Calculated properties

r2SCAN+rVV10 gives Ga/Au(111) (single adatom) a distance to the nearest Au atom (at the easiest hop's saddle) of 2.53 Å, a height above the clean surface's outermost atom (at the easiest hop's saddle) of 1.97 Å, a Bader charge (at the easiest hop's saddle) of 0.54 e and a magnitude of its Hirshfeld spin moment (at the easiest hop's saddle) of 0.00 μB.